Compound, System, Theory, Remark, Calculated thin-slab band gap including surface states before the reaction [eV], Slab HOMO energy vs. vacuum before reaction [eV], Slab LUMO energy relative to vacuum before the reaction step [eV], Calculated band gap of the thin slab at the transition state (surface states included) [eV], "Calculated E_gap (thin slab, incl. surface states, after reaction, any gas product removed) [eV]", Slab HOMO energy vs. vacuum after reaction (any gas-phase product removed) [eV]
amorphous SiO2 with 4.1 × 10¹⁴ OH groups/cm², "reaction O-H* + SiH2(NEt2)2 → O-SiH(NEt2)2* + H2 (first ligand exchange), 1.45 nm² cell", HSE06-D3(BJ)//r2SCAN+rVV10, one patch of a glass that a learned potential made, 7.32, -9.09, -1.78, 4.62, 4.78, -6.06